{"compound": "Rb4Bi2O5 (rubidium bismuth oxide)", "space_group": "No. 11", "method": "r2SCAN", "ion-clamped dielectric constant (r²SCAN)": 3.31}
{"compound": "LuReB4 (lutetium rhenium boride)", "space_group": "No. 65", "method": "PBEsol", "density ρ [g/cm³]": 11.36, "DOS at the Fermi level [per eV per atom]": 0.31}
{"compound": "BaBi2Sb (barium bismuth antimonide)", "space_group": "No. 123", "system": "wavelength: 633, thickness: 10", "method": "PBEsol", "minimum plasma energy over polarizations [eV]": 6.20, "reflectance (633 nm) [%]": 75, "localized surface plasmon resonance quality factor −ε_1/ε_2 at 633 nm": 1.16, "CIE L*": 87, "color coordinate a*": 2, "CIELAB b*": 6}
{"compound": "MoH2 (molybdenum dihydride)", "space_group": "No. 186", "method": "PBEsol, at 300 K with vibrations", "finite-temperature volume V at 300 K (DFT-PBEsol, vibrations included) [A^3/atom]": 6.89}
{"compound": "TiSeCl", "space_group": "Pmmn", "method": "r2SCAN", "minimum plasma energy over polarizations [eV]": 0.66, "flat-surface absorptance averaged over the solar spectrum [%]": 65, "localized surface plasmon resonance quality factor −ε_1/ε_2 at 633 nm": 0.00, "reflectance (633 nm) [%]": 24, "visible light transmittance of a film 10 nm thick [%]": 57, "polarization contrast in reflectance at 633 nm [points]": 18}
{"compound": "Pb2MgTeO6", "space_group": "No. 146", "method": "r2SCAN", "high-frequency relative permittivity": 5.01, "lowest zone-center optical phonon frequency [1/cm]": 43, "frequency of the highest optical mode at the Γ point (LO–TO splitting included) [1/cm]": 747}
{"compound": "Ca2WO5 (calcium tungsten oxide)", "space_group": "No. 33", "method": "r2SCAN", "remark": "without LO-TO splitting", "top zone-centre optical mode [1/cm]": 875}
{"compound": "CsLiWO4 (cesium lithium tungstate)", "space_group": "No. 173", "method": "HSE06", "calculated minimum direct band gap [eV]": 6.23, "density ρ [g/cm³]": 4.44}
{"compound": "Hf-Ir-Al compound Hf6IrAl2", "space_group": "No. 189", "method": "r2SCAN", "density ρ [g/cm³]": 12.11, "formation energy with respect to competing phases [meV atom⁻¹]": 12, "cohesive energy (E_coh) [eV/atom]": 6.32, "DOS at the Fermi level [per eV per atom]": 0.88}
{"compound": "Na2SiO3 (sodium metasilicate)", "space_group": "No. 36", "method": "GW (G₀W₀@r2SCAN)", "calculated electronic band gap [eV]": 7.50}
{"compound": "LiLuOF2", "space_group": "Cmcm", "method": "r2SCAN", "atomic volume [A^3/atom]": 11.2}
{"compound": "PdTe3Se2", "space_group": "No. 164", "method": "r2SCAN+rVV10", "density ρ [g/cm³]": 6.98, "formation energy with respect to competing phases [meV atom⁻¹]": 15, "cohesive energy (E_coh) [eV/atom]": 3.06, "DOS at the Fermi level [per eV per atom]": 0.10}
{"compound": "AgReO2F4", "space_group": "No. 113", "method": "r2SCAN, static, by perturbation theory", "max. static d_eff (all polarizations parallel) [pm/V]": 2.47, "static Kurtz–Perry effective NLO coefficient d_KP [pm/V]": 1.80}
{"compound": "Ca7Ni2Si", "space_group": "R-3m", "method": "r2SCAN", "atomic volume [A^3/atom]": 32.9}
{"compound": "LaF3 (lanthanum fluoride)", "space_group": "No. 194", "method": "r2SCAN", "low-frequency dielectric constant": 16.3, "experiment": "LaF3 (hexagonal, P-3c1): static permittivity 13"}
{"compound": "RbTaS3", "space_group": "P63mc", "method": "r2SCAN+rVV10", "m*_DOS,e [m_0]": 1.11, "m*_e along the lightest axis [m_0]": 0.93, "largest principal value of the conduction-band effective mass tensor [m_0]": 1.42, "splitting between the lowest and next conduction bands at the conduction band minimum [eV]": 1.57, "hole DOS mass [m_0]": 1.01, "hole effective mass in the lightest direction [m_0]": 0.91}